Q: What does r2SCAN give for Fe$_{\mathrm{i}}$ in ordered Ge$_{0.25}$Si$_{0.75}$ (P$\bar{4}$m2) (chemically ordered alloy)?
A: The r$_{min}$(Fe–Si), charge state q = +1 is 2.43 Å and the r$_{min}$(Fe–Si), charge state q = 0 is 2.36 Å.

Task: estimate the DD-RSH-CAM result for interstitial Fe in FeSi-type RuSi (P213).
Answer: r$_{min}$(Fe–Si), charge state q = +1 2.12 Å, r$_{min}$(Fe–Si), charge state q = 0 2.11 Å and r$_{min}$(Fe–Si), charge state q = -1 2.12 Å